{"formula": "cesium lithium scandium chloride (Cs₂LiScCl₆)", "sg": "R-3m, #166", "xc": "r2SCAN and r2SCAN+rVV10", "clamped-ion dielectric permittivity ε(∞)": 2.97, "ionic part of the relative permittivity": 4.73, "refractive index (RI)": 1.72, "linear birefringence": 0.007, "R (below E_g)": 0.071, "α_el [Å³ per formula unit]": 25.4}